Formula  Symmetry  Theory  Remark  Energy of mixing from ScRh and ScAu in the Pm-3m structure [meV/atom]
Sc3RhAu2  P-3m1, no. 164  BLYP  doubtful: it includes the strain energy of another functional's geometry  27.1